r2SCAN+rVV10//rev-vdW-DF2 run on Mo(110) with adsorbed CH₃C(C)O (remark: the same calculation in rev-vdW-DF2 missed its lab check) finished: formation energy (against CH4(g), H2O(g) and H2(g)) = 1.91 eV
r2SCAN+rVV10//rev-vdW-DF2 run on IrO(hexafluoroacetylacetonate) adsorbed on Ir(111), hfac: hexafluoroacetylacetonate (remark: the same calculation in rev-vdW-DF2 missed its lab check) finished: formation energy (against Ir(s), H2O(g), CH4(g), HF(g) and H2(g)) = 10.71 eV
RPBE//rev-vdW-DF2 run on Rh(111) with adsorbed CCHCHC(CH)CHC (remark: the same calculation in rev-vdW-DF2 missed its lab check) finished: formation energy (against CH4(g) and H2(g)) = 9.65 eV
optB88-vdW//rev-vdW-DF2 run on CH3C(O)CCHC(CCH)CH(CH)CH2 adsorbed on Ru(10-15) (remark: the same calculation in rev-vdW-DF2 missed its lab check) finished: formation energy (against CH4(g), H2O(g) and H2(g)) = 8.45 eV
r²SCAN run on O interstitial in amorphous In-Ga-Zn-O (In:Ga:Zn = 1:2:1), at a site where it rests at charge 0 as a peroxide ion, with O bonded to Ga at 1.93 Å, Zn at 2.11 Å, and O bonded to Ga at 1.93 Å, In at 2.23 Å, Fermi level at the conduction band minimum, against ½O2 (remark: a learned potential made the glass; not checked against measurements, and a related check on crystals missed; a single hole may be bound too weakly; one site in one model) finished: formation energy (charge -1) = 0.06 eV
RPBE//rev-vdW-DF2 run on Ru(EtCp) adsorbed on Ru/Si-terminated CsCl-type RuSi(110) (remark: the same calculation in rev-vdW-DF2 missed its lab check) finished: formation energy (against Ru(s), CH4(g) and H2(g)) = 8.05 eV
HSE06 run on single Cl-for-O substitution in an amorphous oxide with cation composition In:Ga:Zn = 2:1:1, substituting for O that had bonds to Ga (1.87 Å), Zn (2.00 and 2.09 Å) and In (2.06 Å), n-type limit (EF at CBM), ½Cl₂ and ½O₂ reservoirs (remark: a learned potential made the glass; not checked against measurements; one site in one model; may include the glass's own relaxation) finished: formation energy (charge +1) = 2.41 eV, formation energy (charge -1) = 3.69 eV
r²SCAN run on single F-for-O substitution in an amorphous oxide with cation composition In:Ga:Zn = 5:1:3, nearest neighbors of the original O atom: Ga (1.92 Å), Zn (2.14 Å), In (2.26 Å), In (2.28 Å), EF = EC, vs. ½F₂ and ½O₂ (remark: a learned potential made the glass; not checked against measurements; one site in one model; in a larger cell the conduction band may take its electrons) finished: formation energy (charge -1) = 1.01 eV